[B2GP-PLYP-D3(BJ)//ωB97X-D3(BJ)] splitting of a free WCl₂Br molecule into neutral WCl₂ and Br fragments (remark: not checked against measurements; a ground state's spin is unsure): BDE(0 K) = 3.92 eV
[ωB97M-V//ωB97X-D3(BJ)] gaseous CHCO (remark: not checked against measurements): adiabatic ionisation potential (AIP) = 9.82 eV
[RPBE on rescaled r2SCAN geometries] RuTi (space group Pm3̄m), H bound to the Ti vacancy (remark: not checked against measurements; it has a very soft mode at the vacancy, so its vibrations are rough): log₁₀ c_v for 50% H trapping at 100 °C (c_v in vacancies per host atom) = -12.4, log₁₀ c_v for 50% H trapping at 400 °C (c_v in vacancies per host atom) = -7.2, log₁₀ c_v for 50% H trapping at 800 °C (c_v in vacancies per host atom) = -4.8
[r2SCAN] interstitial Cl in amorphous InGaZnO4 (cooled at 270 K/ps), at a site where it rests at charge -1 as a chloride ion, with Cl bonded to Zn at 2.47 Å, Zn at 2.52 Å, Ga at 2.53 Å, Fermi level at the conduction band minimum, against ½Cl2 (remark: a learned potential made the glass; not checked against measurements; one site in one model): energy required to form the defect in charge state -1 = -0.58 eV
[HSE06-D3(BJ)//r2SCAN+rVV10] Si0.5Ge0.5(100)-(2×1), with one Cl on each dimer atom, etch step (*Si)GeCl3 → *SiCl + GeCl2(g) (GeCl2 leaving; once the site has reacted with 2 HCl), at the Ge that starts bonded to Cl at 2.15, Cl at 2.16, Cl at 2.16 and Si at 2.45 Å, whose 2.16 Å bond breaks, whose 2.45 Å bond breaks, 1.22 nm² cell (remark: r2SCAN+rVV10 missed its lab check on desorption; includes the strain of a crowded layer; may include the relief of strain in an etched pit; one random arrangement of the alloy): ΔE_r (final state: separated products) = 0.33 eV, desorption energy of the gas-phase product = 0.49 eV
[rev-vdW-DF2] phosphorus atom replacing selenium in a free-standing 1T-PtSe₂ monolayer (remark: not checked against measurements): formation energy when neutral (from black P and solid Se) = 0.83 eV
[HSE06 on r2SCAN geometries] β-Ga2O3 (C2/m) with Ge on 8.33% of the Ga sites (3.2×10²¹ cm⁻³), periodic array of neutral dopants, site beside 4 O, at the undoped r2SCAN lattice, site symmetry m, no spin-orbit coupling (remark: this method missed its lab check; another form is close in energy, and other methods may prefer it; the Fermi level is uncertain): Fermi level relative to the valence band maximum = 5.583 eV, energy upshift ΔE of the fundamental absorption edge = 1.457 eV
[ωB97M-V/SMD//B3LYP-D4] solution-phase reaction SiF₃(OSiH₃) + H₂O₂ → SiF₃(OOH) + SiH₃(OH) (solvent: water), undissociated solutes at 1 mol L⁻¹ in pure water, no explicit solvent molecules (remark: checked against only a few measurements): ΔG at 25 °C = 42.6 kJ mol⁻¹, electronic energy difference ΔE_el (products minus reactants) = 44.7 kJ mol⁻¹
[B2GP-PLYP-D3(BJ)//ωB97X-D3(BJ)] the gas-phase ion-pair formation e⁻ + Zr(MeCp)2Me(OMe) → Zr(MeCp)Me(OMe)⁺ + MeCp⁻ + e⁻ (remark: not checked against measurements): thermochemical threshold E_th(0 K) = 8.18 eV
[r2SCAN+rVV10] clean Mo(110) surface, C atom (bonded to O and Ru, and to 3 Mo of the surface; one of 3 alike) of intact adsorbed tricarbonyl(2,3-dimethylbutadiene)ruthenium, surface coverage 0.89 nm⁻² (remark: at best metastable, as a reacted form is lower): bond distance R(C–O) = 1.34 Å, bond distance R(C–Ru) = 2.01 Å, shortest C–Mo bond length to the surface = 2.17 Å, d_max(C–Mo_surf) = 2.30 Å, vertical position with respect to the top non-H surface atom prior to adsorption = 1.4 Å
[rev-vdW-DF2] reaction Ti(N(CH3)2)2(NH)* → Ti(N(CH3)2)2N* + H* on N/Ti-terminated TiN(100): breaking N-H bond distance at the TS = 1.37 Å, magnitude of the imaginary frequency at the transition state in the rigid-slab approximation = 1422 cm⁻¹, q_ads(TS), net Bader charge = -0.33 e, zero-point energy correction to the forward activation energy = -0.08 eV
[r2SCAN+rVV10] initially bare MgO(100), after replacing 0.7 O per nm² by 2 F each, 1.41 nm² cell: average Bader charge on added F atoms coordinated to 2 Mg = -0.91 e, mean F-Mg bond length for added F bonded to 2 Mg = 2.042 Å
[HSE06] hexagonal La₂O₃, N_O–N_O center, most stable configuration of each charge state (remark: the supercell may bias an open shell's anisotropy; not checked against measurements): (+3/+2) charge transition level above the VBM at -1.5% hydrostatic volume change = 2.395 eV, (+3/+2) charge transition level above the VBM at +1.5% hydrostatic volume change = 2.377 eV, (+3/+2) charge transition level above the VBM at -2% biaxial strain in the (001) plane = 2.521 eV, (+3/+2) charge transition level above the VBM at +2% biaxial strain in the (001) plane = 2.174 eV, defect level E(+3/+2) − E_v in the most stable orientation, uniaxially stressed along [100] to -1% strain = 2.410 eV, defect level E(+3/+2) − E_v in the most stable orientation, uniaxially stressed along [100] to +1% strain = 2.382 eV
[a collision-limit estimate on PBE0-D3(BJ)] the gas-phase reaction ScCl3(py) → ScCl3 + pyridine, py: pyridine (remark: not checked against measurements): log₁₀ of the upper-bound high-pressure-limit rate coefficient in s⁻¹ at 200 °C = -0.9, log₁₀ of the upper-bound high-pressure-limit rate coefficient in s⁻¹ at 300 °C = 2.3, log₁₀ of the upper-bound high-pressure-limit rate coefficient in s⁻¹ at 400 °C = 4.5
[HSE06] B4 ZnO, point defect Pd_Zn, total spin moment of 2 μB in the +2 charge state and 3 μB in the +1 charge state (remark: a lower electronic state was found; one vibration describes it poorly; such barriers missed their lab check, and real ones can be far lower): height of the crossing point above the initial-state minimum in the configuration coordinate diagram, electron capture at q = +2 = 0.24 eV, classical activation energy for hole capture at charge +1, from the CC diagram = 0.65 eV
[r2SCAN on r2SCAN+rVV10 geometries] free-standing (001) slab of polar orthorhombic (Pca21) Hf₀.₅Zr₀.₅O₂ with 6 cation layers, polar along c, Hf and Zr ordered in alternate layers, positive face with 1 adsorbed H₂O minus 1 H⁺, negative face with 1 adsorbed H₂O plus 1 H⁺, all per 26 Å² (remark: not checked against measurements; sensitive to the arrangement of H): vacuum level difference between the polar faces (positive minus negative) = 1.07 eV